{"compound": "Ti3Pt4Sb4", "space_group": "#38", "method": "DFT-r2SCAN", "mass density [g/cc]": 9.98, "formation energy ΔEcp relative to the most competing phases [meV per atom]": 21, "cohesive energy Ec [eV/atom]": 5.12}
{"compound": "LiBe4Al3N6", "space_group": "#164", "method": "DFT-r2SCAN", "mass density [g/cc]": 3.00, "formation energy ΔEcp relative to the most competing phases [meV per atom]": 104, "cohesive energy Ec [eV/atom]": 5.26}